Simulation summary

crystal	space group	system	method	remark	computed smallest direct gap [eV]
CdHgZnSe3	Cm	-	WC	doubtful: the gap is so narrow that the bands may be crossed or inverted	0.033
InBN2	P-4m2	+1.5% (110) biaxial strain	PBEsol	-	0.583
LuScO2S	P4mm	-	PBEsol	-	3.003
Pb3ZnS2Te2	R3m	-	LAK	-	1.275